Simulation summary

| Compound | Space group | Case | Method | Remark | Result | experimental value |
|---|---|---|---|---|---|---|
| fcc calcium | - | - | GGA-PBEsol | - | unit-cell parameter a 5.455 angstrom | a = 5.582 Å (face-centered cubic, 298 K) |
| dissociation step *CCHCHC(C)O → *CHCHC + *CCO on the (211) facet of Rh | - | - | RPBE//rev-vdW-DF2 | not checked against measurements | ΔE_rxn (species adsorbed separately) -0.29 eV | - |
| substitutional Sn at the Ni site 4.2 Å below the Al/Ni-terminated NiAl(110) surface | - | - | BEEF-vdW on rescaled rev-vdW-DF2 geometries | the same calculation in rev-vdW-DF2 missed its lab check on pure metals | substitution energy (Sn taken from solid α-Sn, Ni returned to ferromagnetic solid Ni) 3.67 eV | - |
| OH-covered Cu2O(100) (5.6 bridging OH per nm²), a model for native Cu oxide | - | reaction OH* + EtOH → OEt* + H2O (EtOH = ethanol), 1.43 nm² cell, gas at 10 Pa | transition-state theory on r²SCAN+rVV10 | this method missed its lab check on sticking probabilities; a lower path may exist | log10 of the site-normalised net rate (s⁻¹) at 150 °C, parallel reactions not considered -0.2; log10 of the site-normalised net rate (s⁻¹) at 250 °C, parallel reactions not considered -0.2; log10 of the site-normalised net rate (s⁻¹) at 350 °C, parallel reactions not considered -0.2; log10 of the site-normalised net rate (s⁻¹) at 450 °C, parallel reactions not considered -0.1 | - |
| bare α-Al2O3(0001) | - | O atom (bonded to C; one of 3 alike) of intact adsorbed W(CO)6, coverage 0.73 per nm² | HSE06 ΔSCF on r²SCAN+rVV10 geometries | its lab check passed, but had no case like this; less sure, as electrons probably drifted into a level that the hole pulls down | binding energy E_b of the oxygen 1s level with respect to the vacuum level of the surface without adsorbates (calibrated to one measured line) 540.74 eV; XPS chemical shift of O 1s from the substrate component 5.50 eV | - |
| zinc-blende cadmium sulfide | - | Ag substitutional on Cd | DD-RSH-CAM | this charge state isn't settled | shortest Ag–S separation, defect charge +2 2.44 angstrom; off-center distance of the Ag dopant, charge state +2 0.59 angstrom | - |
| thallium palladium selenide Tl2PdSe2 | Pbam | r2SCAN structure, axes c < a < b | GGA-PBEsol | without dispersion, so weakly bound layers or chains may lie too far apart; it has a gap, or nearly one, in some functional, so may be no metal | Fermi velocity averaged over the Fermi surface 3.44 ×10⁵ m/s | - |
| aqueous cleavage of the Si-H bond of Si(SiH3)(PH2)(OH)-H (a cluster model of silicon with phosphorus) by water | - | 3 further explicit waters, in pure water, associative path | ωB97M-V/SMD//B3LYP-D4 | this method missed its lab check | complexation free energy at 25 °C (reactant complex minus separated reactants) 13.1 kJ/mol; Gibbs free energy change for forming the intermediate adduct from the separated reactants at 25 °C 83.2 kJ/mol; ΔG(separated reactants → TS2) for Si–H bond cleavage with transfer of H at 25 °C 101.5 kJ/mol; G_rel of the product complex (25 °C, reference: infinitely separated reactants) -63.6 kJ/mol | - |